Computed values

InGa2Sb3 [P3m1, No. 156], (11-20)-oriented surface, 6.6 Å thick film by revPBE+D3 (remark: doubtful: it includes the strain energy of another functional's geometry) => surface energy 0.64 J/m2